Calculated properties

Q: What does PBEsol on r2SCAN+rVV10 geometries give for a free-standing (101) slab of polar orthorhombic (Pca21) HfO$_2$ with 8 cation layers (P ∥ c, 1 H$_2$O(ads) per face and 1 H⁺ transferred (+ face → − face) per 36 Å² cell) (remark: not checked against measurements; the bare film is only metastable)?
A: The reaction energy ΔE$_{rxn}$ for H$_2$O uptake (per cell, bare-film reference, negative if downhill) is -5.031 eV.

Q: What does LDA on r2SCAN+rVV10 geometries give for a free-standing (110) film of 6 cation layers cut from tetragonal (P42/nmc) ZrO2 (indexed on a 3.6 × 3.6 × 5.2 Å cell, with 2 H2O taken up on each face per 26 Å² cell) (remark: the same calculation in r2SCAN+rVV10 missed its lab check; the bare film is only metastable)?
A: The mean H$_2$O uptake energy per molecule, relative to the adsorbate-free film (negative if downhill) is -2.295 eV.